a free-standing (101) film of 5 cation layers cut from tetragonal (P42/nmc) Hf0.5Zr0.5O2, indexed on a 3.6 × 3.6 × 5.2 Å cell, Hf and Zr in alternate planes, with 1 NH3 taken up on each face per 45 Å² cell
functional: r²SCAN+rVV10
remark: not checked against measurements; it may have no barrier to the lower form; only metastable
surface stress component parallel to the 7.16 Å lattice vector (positive = tensile): 3.19 N/m
surface stress perpendicular to the 7.16 Å cell edge (tensile positive): 2.66 N/m
unsigned shear surface stress along the cell's 7.16 Å side: 1.85 N/m

substrate-free film comprising 8 (111) cation planes of the cubic HfO2 crystal (P-43m), pristine surface, fixed symmetry
functional: r²SCAN+rVV10
remark: not checked against measurements; keeps its phase only while its symmetry is held
surface stress component parallel to the 7.16 Å lattice vector (positive = tensile): 5.87 N/m
surface stress perpendicular to the 7.16 Å cell edge (tensile positive): 5.86 N/m
unsigned shear surface stress along the cell's 7.16 Å side: 0.01 N/m